| compound | symmetry | case | functional | d_min(Mn–As), q = 0 [Å] | magnitude of the Mn displacement from its lattice site for defect charge 0 [Å] | d_min(Mn–As), q = -1 [Å] | magnitude of the Mn displacement from its lattice site for defect charge -1 [Å] |
|---|---|---|---|---|---|---|---|
| CuAu-ordered AlAs2Ga | P-4m2, tetragonal | point defect Mn_Al, an ordered alloy | hybrid DFT (HSE06) | 2.49 | 0.01 | 2.51 | 0.01 |